DFT (PBEsol) run on ordered W0.4Mo0.6 in I4/mmm, no. 139 finished: theoretical VBM–CBM gap = 0.00 eV